## beta-Si₃N₄, substitutional chromium on the silicon site (Cr_Si), charge -1, spin 3/2, about Cs symmetry, nucleus: N with 2 Si at 1.68 Å and 1 Cr at 1.89 Å, 1.89 Å from the atom with the most spin
r²SCAN on HSE06 geometries results
¹⁴N nuclear quadrupole coupling constant: -1.83 MHz
N↑ − N↓ in the atom's Voronoi cell: 0.038 electrons